First-principles data

1. a free-standing (001) film of 6 cation layers cut from polar orthorhombic (Pca21) HfO2, polar axis c, with 1 H2O taken up on each face and 1 × (H⁺ taken off on the positive face and H⁺ added on the negative face) per 26 Å² cell: HSE06 on r2SCAN+rVV10 geometries (remark: this method missed its lab check; sensitive to the arrangement of H; the k-mesh can miss a band edge) bulk-referenced ionization potential of the positively polarized surface 7.69 eV, ionization energy from the bulk VBM at the negative polar surface 6.40 eV
2. a free-standing (101) film of 8 cation layers cut from polar orthorhombic (Pca21) ZrO2, polar axis c, at -3% biaxial strain, bare, faces named by its polarization as cut: one-shot HSE06 on r2SCAN+rVV10 orbitals and geometries (remark: not checked against measurements; the film left that phase as it relaxed, and what it became depends on the search; the k-mesh can miss a band edge) ionisation energy of the positively polarised face 6.84 eV, ionization potential of the negatively polarized surface 6.84 eV, E_vac − E_CBM at the positive polar face 2.24 eV, electron affinity (negative polarization face) 2.24 eV, calculated band-gap energy (counting any surface states) 4.60 eV
3. a free-standing (010) film of 6 cation layers cut from monoclinic (P21/c) Hf0.5Zr0.5O2, Hf and Zr in alternate planes, at +3% biaxial strain, bare: HSE06 on r2SCAN+rVV10 geometries (remark: not checked against measurements; the k-mesh can miss a band edge) IE (higher-E_vac face) 8.67 eV, surface ionization potential on the side where the vacuum level lies lower 8.58 eV, E_vac − E_CBM at the surface with the higher vacuum level 3.56 eV, E_EA on the low-vacuum-level side of the slab 3.46 eV, calculated band-gap energy (counting any surface states) 5.11 eV